DFT results

bare (110) face of molybdenum, reaction [C6H6N]* + Si(OH)(OtBu)3 → OH* + [C6H6N]Si(OtBu)3* (Si(OH)(OtBu)3 = tris(tert-butoxy)(hydroxy)silane) at a full inhibitor layer of aniline (bound by aniline → C6H6N* + ½ H2; 2.6 per nm²), less one molecule per cell,, 1.54 nm² cell, gas at 10 Pa by transition-state theory on r2SCAN+rVV10 (remark: not checked against measurements; with estimated vibrations) → Arrhenius activation energy of the reaction from the adsorbed state at 250 °C 1.32 eV, log10 of the first-order pre-exponential factor for reaction of the adsorbed species in s⁻¹ at 250 °C 12.2, log10 of the surface reaction rate constant relative to the adsorbed state, k in s⁻¹, T = 250 °C -0.6, log k_b (base 10, backward reaction, s⁻¹) at 250 °C 1.2, log10 of the forward rate per site in s⁻¹ at 250 °C, ignoring the reverse reaction -3.2
dimerized Si(100)-(2×1) slab bearing one NH2 per dimer along one side of the row and one H per dimer along the other, reaction N-H* + Ru(tmm)(CO)3 → N-Ru(CO)3(tmm·H)* (Ru(tmm)(CO)3 = tricarbonyl(trimethylenemethane)ruthenium), 1.18 nm² cell, gas at 10 Pa by transition-state theory on HSE06-D3(BJ)//r2SCAN+rVV10 (remark: r2SCAN+rVV10 missed its lab check on sticking probabilities; the saddle may be that of another motion; with estimated vibrations) → Arrhenius activation energy of the reaction from the adsorbed state at 250 °C 1.16 eV, log10 of the surface reaction rate constant relative to the adsorbed state, k in s⁻¹, T = 250 °C 0.6, log k_b (base 10, backward reaction, s⁻¹) at 250 °C 6.6, log10 of the forward rate per site in s⁻¹ at 250 °C, ignoring the reverse reaction -7.7
pristine TiN(100), reaction [C6H6N]* + InCp → C5H5* + [C6H6N]In (InCp = (cyclopentadienyl)indium) at a full inhibitor layer of aniline (bound by aniline → C6H6N* + ½ H2; 4.5 per nm²), 1.78 nm² cell, gas at 10 Pa by transition-state theory on rev-vdW-DF2//r2SCAN+rVV10 (remark: not checked against measurements; from a constrained structure, not a true saddle; its electronic state is in doubt; with estimated vibrations) → Arrhenius activation energy of the reaction from the adsorbed state at 250 °C 4.19 eV, log10 of the surface reaction rate constant relative to the adsorbed state, k in s⁻¹, T = 250 °C -27.8
bare Cu(111), reaction C4H7O2* + H2 → nPrCOOH + H* at a full inhibitor layer of butanoic acid (bound by nPrCOOH → C4H7O2* + ½ H2; 6.1 per nm²), 1.48 nm² cell, gas at 10 Pa by transition-state theory on rev-vdW-DF2//r2SCAN+rVV10 (remark: r2SCAN+rVV10 missed its lab check on layers' densities and losses) → Arrhenius activation energy of the reaction from the adsorbed state at 250 °C 0.53 eV, log10 of the surface reaction rate constant relative to the adsorbed state, k in s⁻¹, T = 250 °C 7.8, log k_b (base 10, backward reaction, s⁻¹) at 250 °C 7.2, log10 of the probability of reaction per gas-surface collision at 250 °C -8.3
bare (0001) face of ruthenium, reaction [C4H10O3Si]H* + HfCp(NMe2)3 → [C4H10O3Si]Hf(C5H5)(NMe2)2* + HNMe2 (HfCp(NMe2)3 = (cyclopentadienyl)tris(dimethylamido)hafnium) at a full inhibitor layer of butyltrihydroxysilane (bound by Si(nBu)(OH)3 → SiC4H11O3* + ½ H2; 5.1 per nm²), less one molecule per cell,, 1.57 nm² cell, gas at 10 Pa by transition-state theory on r2SCAN+rVV10 (remark: not checked against measurements; an unconfirmed saddle; the reference layer relaxed to a lower form; with estimated vibrations) → Arrhenius activation energy of the reaction from the adsorbed state at 250 °C 1.35 eV, log10 of the first-order pre-exponential factor for reaction of the adsorbed species in s⁻¹ at 250 °C 8.4, log10 of the surface reaction rate constant relative to the adsorbed state, k in s⁻¹, T = 250 °C -4.7, log10 of the probability of reaction per gas-surface collision at 250 °C -17.8
methylated amorphous SiO2 (a model of SiOCH), with 2.8 Si-CH3 and 1.4 OH per nm², carrying the product of O-H* + Mo(cht)(CO)3 → O-Mo(CO)3(cht·H)*, reaction Mo(CO)3(cht·H)* + H2 → MoH(CO)3* + cht·H2, 1.45 nm² cell, gas at 10 Pa by transition-state theory on HSE06-D3(BJ)//r2SCAN+rVV10 (remark: not checked against measurements; a higher saddle may lie on the way; one patch of a glass that a learned potential made; the precursor's own reaction is doubtful; the slab may have a lower form; with estimated vibrations) → Arrhenius activation energy of the reaction from the adsorbed state at 250 °C 0.95 eV, log10 of the surface reaction rate constant relative to the adsorbed state, k in s⁻¹, T = 250 °C 0.9, log k_b (base 10, backward reaction, s⁻¹) at 250 °C 1.1, log10 of the probability of reaction per gas-surface collision at 250 °C -12.0
wurtzite CoO(0001) with 5.7 bridging OH per nm² (a model of cobalt's native oxide), carrying the product of Ru(EtCp)2 → C14H17Ru* + H* (by C-H scission, and then H2O leaves to the gas, taking the surface's OH with it), reaction Ru(EtCp)(C7H8)* + H2 → RuH(C7H8)* + EtCpH, 1.40 nm² cell, gas at 10 Pa by transition-state theory on rev-vdW-DF2//r2SCAN+rVV10 (remark: not checked against measurements; a higher saddle may lie on the way; a lower path may exist; a spin crossing wasn't calculated; the precursor's own reaction is doubtful; this method nearly closes the oxide's gap) → Arrhenius activation energy of the reaction from the adsorbed state at 250 °C 1.30 eV, log10 of the surface reaction rate constant relative to the adsorbed state, k in s⁻¹, T = 250 °C -2.2, log k_b (base 10, backward reaction, s⁻¹) at 250 °C 10.2, log10 of the probability of reaction per gas-surface collision at 250 °C -14.8
bare amorphous HfO2, reaction Ru(tmm)(CO)3 → RuC7H6O3* (in which its C bonds to the surface's O; Ru(tmm)(CO)3 = tricarbonyl(trimethylenemethane)ruthenium), 1.19 nm² cell, gas at 10 Pa by transition-state theory on r2SCAN+rVV10 (remark: this method missed its lab check on sticking probabilities; one patch of a glass that a learned potential made; the adsorbed molecule has a nearly broken bond) → Arrhenius activation energy of the reaction from the adsorbed state at 250 °C 0.35 eV, log10 of the first-order pre-exponential factor for reaction of the adsorbed species in s⁻¹ at 250 °C 12.7, log10 of the surface reaction rate constant relative to the adsorbed state, k in s⁻¹, T = 250 °C 9.3, log10 of the forward rate per site in s⁻¹ at 250 °C, ignoring the reverse reaction 4.2
uncovered t-W2N(001), β-Mo2N prototype, reaction Ru(tmm)(CO)3 → C7H5O3Ru* + H* (by C-H scission, on the surface's metal atoms; Ru(tmm)(CO)3 = tricarbonyl(trimethylenemethane)ruthenium), 1.46 nm² cell, gas at 10 Pa by transition-state theory on optB88-vdW//r2SCAN+rVV10 (remark: r2SCAN+rVV10 missed its lab check on sticking probabilities; its electronic state is in doubt; the adsorbed molecule has a nearly broken bond; the slab has a lower form) → Arrhenius activation energy of the reaction from the adsorbed state at 250 °C 0.52 eV, log10 of the surface reaction rate constant relative to the adsorbed state, k in s⁻¹, T = 250 °C 8.0
amorphous Al2O3 film surface with an areal OH density of 7.2/nm², reaction MoCl5 → MoCl4* + Cl* at a full inhibitor layer of (dimethylamino)dimethyl(3,3,3-trifluoropropyl)silane (bound by SiMe2(C2H4CF3)(NMe2) + H* → SiC5H10F3* + C2H7N; 1.8 per nm²), 1.11 nm² cell, gas at 10 Pa by transition-state theory on optB88-vdW//r2SCAN+rVV10 (remark: not checked against measurements; an unconfirmed saddle; one patch of a glass that a learned potential made; other bonds change too; the slab has a lower form; with estimated vibrations) → Arrhenius activation energy of the reaction from the adsorbed state at 400 °C 0.94 eV, log10 of the surface reaction rate constant relative to the adsorbed state, k in s⁻¹, T = 400 °C 6.2, log10 of the forward rate per site in s⁻¹ at 400 °C, ignoring the reverse reaction -2.9
a-Si3N4 with 4.3 NH2/nm² and 4.3 NH/nm², reaction C4H11O3Si* + H2O → Si(nBu)(OH)3 + OH* at a full inhibitor layer of butyltrihydroxysilane (bound by Si(nBu)(OH)3 + NH2* → SiC4H11O3* + NH3; 3.4 per nm²), 1.16 nm² cell, gas at 10 Pa by transition-state theory on optB88-vdW//r2SCAN+rVV10 (remark: r2SCAN+rVV10 missed its lab check on layers' densities and losses; its edge-sharing tetrahedra may be unusually reactive; one patch of a glass that a learned potential made; the slab has a lower form) → Arrhenius activation energy of the reaction from the adsorbed state at 250 °C 1.72 eV, log10 of the surface reaction rate constant relative to the adsorbed state, k in s⁻¹, T = 250 °C -4.8, log k_b (base 10, backward reaction, s⁻¹) at 250 °C 1.0, k_B T² d ln k_des/dT for the gaseous product at 250 °C 1.33 eV, lg(k_des/s⁻¹) for gaseous product desorption, T = 250 °C 7.1, log10 of the probability of reaction per gas-surface collision at 250 °C -16.9
Cu2O(100) with 5.6 bridging OH per nm² (a model of copper's native oxide), carrying the product of O-H* + Ru(EtCp)(dmpd) → O-Ru(EtCp)* + Hdmpd, reaction Ru(EtCp)* + H2 → RuH(EtCp)* + H* (with that H on an atom that held the fragment), 1.43 nm² cell, gas at 10 Pa by transition-state theory on optB88-vdW//r2SCAN+rVV10 (remark: not checked against measurements; the precursor's own reaction is doubtful) → Arrhenius activation energy of the reaction from the adsorbed state at 250 °C 1.01 eV, log10 of the surface reaction rate constant relative to the adsorbed state, k in s⁻¹, T = 250 °C 1.1, log k_b (base 10, backward reaction, s⁻¹) at 250 °C 4.8, log10 of the forward rate per site in s⁻¹ at 250 °C, ignoring the reverse reaction -6.5
bare (111) face of platinum, reaction C4H10O3P* + H2O → BuPO3H2 + OH* at a full inhibitor layer of butylphosphonic acid (bound by BuPO3H2 → PC4H10O3* + ½ H2; 4.8 per nm²), 1.67 nm² cell, gas at 10 Pa by transition-state theory on r2SCAN+rVV10 (remark: this method missed its lab check on layers' densities and losses; a higher saddle may lie on the way) → Arrhenius activation energy of the reaction from the adsorbed state at 250 °C 1.37 eV, log10 of the first-order pre-exponential factor for reaction of the adsorbed species in s⁻¹ at 250 °C 12.2, log10 of the surface reaction rate constant relative to the adsorbed state, k in s⁻¹, T = 250 °C -1.0, log k_b (base 10, backward reaction, s⁻¹) at 250 °C 8.6, log10 of the probability of reaction per gas-surface collision at 250 °C -18.3
bare (110) face of tungsten, reaction Zr(NMe2)4 → C8H23N4Zr* + H* (by C-H scission; Zr(NMe2)4 = tetrakis(dimethylamido)zirconium) at a full inhibitor layer of butanethiol (bound by BuSH → C4H9S* + ½ H2; 6.1 per nm²), 1.48 nm² cell, gas at 10 Pa by transition-state theory on optB88-vdW//r2SCAN+rVV10 (remark: not checked against measurements; from a constrained structure, not a true saddle; with estimated vibrations) → Arrhenius activation energy of the reaction from the adsorbed state at 250 °C 7.12 eV, log10 of the surface reaction rate constant relative to the adsorbed state, k in s⁻¹, T = 250 °C -60.7, log10 of the probability of reaction per gas-surface collision at 250 °C -74.2
bare cubic TaN(100), distorted, reaction [C2H3O2]* + Ta(NMe2)5 → NMe2* + [C2H3O2]Ta(NMe2)4* (Ta(NMe2)5 = pentakis(dimethylamido)tantalum) at a full inhibitor layer of acetic acid (bound by AcOH → C2H3O2* + ½ H2; 5.2 per nm²), 1.54 nm² cell, gas at 10 Pa by transition-state theory on rev-vdW-DF2//r2SCAN+rVV10 (remark: not checked against measurements; a structure isn't fully relaxed; from a constrained structure, not a true saddle; its electronic state is in doubt; the ideal slab's distortion is peculiar to this cell; with estimated vibrations) → Arrhenius activation energy of the reaction from the adsorbed state at 250 °C 4.38 eV, log10 of the surface reaction rate constant relative to the adsorbed state, k in s⁻¹, T = 250 °C -32.0
model Ru native oxide: disordered RuO2 overlayer on Ru(0001), 3.8 OH per nm², reaction Ru(EtCp)2 → C14H17Ru* + H* (by C-H scission, on the surface's metal atoms; Ru(EtCp)2 = bis(ethylcyclopentadienyl)ruthenium) at a full inhibitor layer of aniline (bound by aniline + OH* → C6H6N* + H2O; 3.8 per nm²), less one molecule per cell,, 1.57 nm² cell, gas at 10 Pa by transition-state theory on optB88-vdW//r2SCAN+rVV10 (remark: not checked against measurements; its electronic state is in doubt; one patch of a glass that a learned potential made; other bonds change too; the inhibitors move aside, over an unknown barrier; with estimated vibrations) → Arrhenius activation energy of the reaction from the adsorbed state at 250 °C 1.07 eV, log10 of the surface reaction rate constant relative to the adsorbed state, k in s⁻¹, T = 250 °C 3.2, log k_b (base 10, backward reaction, s⁻¹) at 250 °C 9.7, log10 of the forward rate per site in s⁻¹ at 250 °C, ignoring the reverse reaction 2.8